DFT results

Formula	Space group	Functional	Remark	Volume [Å3/atom]
ordered Cd₀.₅Hg₀.₅S	P3m1, trigonal	PET-OMAD-S (machine-learned potential)	-	25
MnSi₂	P6₂22, hexagonal	HSE06	-	11
Zr₃Sb	Pmmn, orthorhombic	PBEsol	-	21
Cu₃S	Cmcm, orthorhombic	r2SCAN	doubtful: it relaxed to a cell whose proportions differ from the given one's by over 8%	13